Within RPBE//rev-vdW-DF2, the reaction Ru(PhEt)(chd)* → Ru(chd)* + PhEt* on Ru(10-15) precovered with 5.9 CO per nm² (1.69 nm² cell, PhEt: ethylbenzene, chd: 1,3-cyclohexadiene) (remark: a bond is so stretched that an adsorbate may be little more than its pieces; an adsorbate's ring lies on the surface, and has nearly left its metal; the reactant is unbound in this method, so this means little) is found to have a reaction barrier measured from the adsorbed reactant of 0.01 eV.

Within r2SCAN+rVV10//rev-vdW-DF2, the reaction MoH2(EtCp)2* → MoH2(EtCp)* + (EtCp)* on Mo(110) (remark: the same calculation in rev-vdW-DF2 missed its lab check; an adsorbate's ring lies on the surface, and has nearly left its metal; it probably has a faster way to split) is found to have a reaction barrier measured from the adsorbed reactant of 0.38 eV.

the O$_2$* → 2O* step on Ir(211) precovered with hexafluoroacetylacetonate (hfac) at 1.6 per nm² (1.82 nm² cell, hfac: hexafluoroacetylacetonate) was studied in r2SCAN+rVV10//rev-vdW-DF2 (remark: the same calculation in rev-vdW-DF2 missed its lab check on clean surfaces' barriers), where its reaction barrier measured from the adsorbed reactant equals 0.03 eV and its activation energy of the reverse reaction from the separately adsorbed products equals 2.13 eV.

the surface reaction CHCHCCHCHCHCCO_ads → CHCHCCHCHCHC_ads + CO_ads over Rh(100) was studied in RPBE//rev-vdW-DF2, where its reaction barrier measured from the adsorbed reactant equals 0.65 eV.

the surface dissociation step CH$_3$C(CH)O* + * → CH$_2$C(CH)O* + H* on Al/Ru-terminated RuAl(110) was studied in optB88-vdW//rev-vdW-DF2 (remark: the same calculation in rev-vdW-DF2 missed its lab check), where its reaction barrier measured from the adsorbed reactant equals 0.75 eV.